DFT results

1. potassium lanthanum telluride KLaTe4 [P4/nbm, no. 125]: DFT-HSE06 calculated least direct gap 1.82 eV
2. cementite-type Pd3Si: DFT-r2SCAN net moment 0.00 μB/atom
3. NaHS [Ama2, no. 40]: DFT-r2SCAN energy of formation -0.81 eV/atom; vs experiment: NaHS (II, R-3m): formation enthalpy -56.5 kcal/mol, or -0.817 eV/atom
4. rubidium sodium cadmium telluride RbNaCdTe2 [P3m1, no. 156]: HSEsol calculated band gap 1.36 eV
5. CsSr2Cl5 [I4/mcm]: DFT-HSE06 calculated band gap 6.78 eV
6. TiBeBN [P-3m1, no. 164]: DFT-r2SCAN shear modulus 216 GPa, Young's modulus 502 GPa
7. lithium platinum hydride Li2PtH4 [P4/mmm, no. 123]: DFT-r2SCAN volume 9.3 Å³/atom
8. NbSiS2Br6 [P-1, no. 2]: r2SCAN+rVV10 energy of formation -0.94 eV/atom
9. lithium tin sulfide Li4SnS4 [I41, no. 80]: DFT-r2SCAN energy of formation -1.14 eV/atom
10. Y-Mn-Fe compound YMn4Fe8 [Fmm2, no. 42]: DFT-r2SCAN largest atomic moment 3.61 μB, magnetisation 1.25 T, size of the spin polarisation at Fermi level 31 %, lead of parallel spins over the best other order -84 meV per magnetic atom
11. sodium lithium copper oxide NaLi2Cu3O6 [C2/m, no. 12]: DFT-HSE06 volume 10.1 Å³/atom
12. Cr2AlC MAX phase [P63/mmc]: r2SCAN+rVV10 largest atomic moment 1.29 μB, magnetisation 0.00 T, size of the spin polarisation at Fermi level 0.0 %, lead of parallel spins over the best other order -69 meV per magnetic atom